{"compound": "Na2(BF4)(BH4)", "space_group": "Amm2", "method": "DFT (r2SCAN)", "V/N [Å3/atom]": 11.1}
{"compound": "V2Re2RuSi", "space_group": "Cmmm", "method": "DFT (r2SCAN)", "V/N [Å3/atom]": 13.3}